Simulation summary

compound & space group & theory & Eu local moment (Pr 4f moments not included) [Bohr magnetons] \\
\hline
Pr3EuAl4O12 & C2 & r2SCAN & 6.04 \\